Computed values

Within r2SCAN, the bound C–vacancy pair, with the vacancy on the Nb site, in Nb2N [P-31m, trigonal] (C coordinated by 5 Nb and 2 N) is found to have a smallest ħω of the three localized C modes in a rigid host lattice of 54 meV, a second-lowest of the three local vibrational mode energies of C (host atoms fixed) of 79 meV and a highest of the three localised-mode energies of carbon (frozen host) of 88 meV.
C at an interstitial site in MoN [Pnma, orthorhombic] (another low-energy site, C takes the site of one N and kicks it out, C with 6 Mo neighbors and 0.07 Å from the nearest ideal N site, host N off-lattice) was studied in r2SCAN, where its smallest ħω of the three localized C modes in a rigid host lattice equals 67 meV, its second-lowest of the three local vibrational mode energies of C (host atoms fixed) equals 77 meV and its highest of the three localised-mode energies of carbon (frozen host) equals 88 meV.
C diffusing interstitially in Ta2N [P-31m, trigonal] (at the highest saddle for diffusion within (001) from the kick-out minimum (C in the N site), C 4-fold coordinated by Ta) was studied in r2SCAN, where its energy ħω of the lower of the two C modes transverse to the diffusion path (frozen lattice) equals 48 meV and its energy ħω of the higher of the two C modes transverse to the diffusion path (frozen lattice) equals 124 meV.